## (001) rock-salt caesium iodide surface, film thickness 3.8 Å
HSE06@PBE results
ionisation energy: 6.00 eV
measured: CsI (Pm-3m): ionisation energy 6.4 eV (photoemission threshold)

## In2SbBi (P4mm)
optB88-vdW results
average DOS within approximately ±0.4 eV of the Fermi level: 0.386 states/eV per atom

## wurtzite AlP (P63mc), (11-20) surface, 9.7 Å film
HSE06@PBE results
calculated band-gap energy: 2.61 eV
measured: bulk AlP (F-43m): band gap 2.45 eV (300 K)

## (010) orthorhombic Cd3SSe2 surface (Imm2), film thickness 19.1 Å
WC results
ionisation energy: 5.74 eV